First-principles data

Si$_{2}$Cl$_{6}$ adsorbed on Si-terminated CoSi$_{2}$(111) precovered with 2.7 Co per nm² (slab area 1.12 × 10⁻¹⁴ cm² per cell) was studied in optB88-vdW//rev-vdW-DF2 (remark: the same calculation in rev-vdW-DF2 missed its lab check on clean surfaces; it binds differently on the clean surface), where its coverage-induced change in adsorption energy from the clean surface (positive if weaker) equals -0.49 eV. Within r2SCAN+rVV10, the etch step HCl(g) → Cl (on 1 Mg) + H (on 1 O) (HCl splitting its H-Cl bond, starting over Mg and O) on bare MgO(100) (1.41 nm² cell) is found to have a zero-point energy correction to the reaction energy relative to the separated reactants of 0.12 eV. the reaction Co(iPr-amd)2* → Co(iPr-amd)* + iPr-amd* on Co/Si-terminated CoSi(100) (iPr-amd: N,N'-diisopropylacetamidinate) was studied in harmonic transition-state theory on rev-vdW-DF2 (remark: this method missed its lab check on barriers; close to its periodic image, so may depend on the cell's size; the barrier may be far too high, as the path may not begin at the reactant's lowest pose; only an estimate, as no saddle converged), where its log10(k$_{1}$/s⁻¹), forward step, T = 200 °C equals -2.1, its log10(k$_{1}$/s⁻¹), forward step, T = 300 °C equals 0.5 and its log10(k$_{1}$/s⁻¹), forward step, T = 400 °C equals 2.3. a free-standing (010) film of 6 cation layers cut from monoclinic (P21/c) HfO2 (with 2 H2O taken up on each face per 26 Å² cell) was studied in HSE06 on r2SCAN+rVV10 geometries (remark: not checked against measurements; sensitive to the arrangement of H; the k-mesh can miss a band edge), where its average ionization potential of the two surfaces equals 6.78 eV, its electron affinity averaged over both surfaces equals 0.96 eV and its calculated E$_{g}$ (counting any surface states) equals 5.82 eV.